Q: What does HSE06@PBE give for W incorporated on the Mo sublattice (W_{Mo}) (next to 6 Se) in Mo2SSe3 (P3m1, No. 156) (substituted fraction x = 1/8)?
A: The calculated widest gap near the Fermi level is 1.162 eV and the calculated gap between filled and empty levels is 1.162 eV.

Task: estimate the DFT (PBEsol) result for a neutral Ti-on-vanadium antisite (Ti_{V}) (site 1 of 2) in HfTiV2O8 (Cmm2, No. 35) (supercell size: 24 atoms).
Answer: mean outward shift of the defect site's first shell of neighbours 0.028 Å and largest shift of a host atom 0.045 Å

In the lab, bulk ZnS (4H, P63mc) shows a band gap of 3.85 eV.
Task: estimate the HSEsol result for 4H-zinc(II) sulfide (10-10) (slab thickness = 16.7 Å).
Answer: calculated band gap 2.85 eV

Q: What does DFT (r2SCAN) give for Cd3SSe2 (001) (Immm, No. 71) (slab thickness = 17.7 Å)?
A: The surface energy is 0.58 J/m2.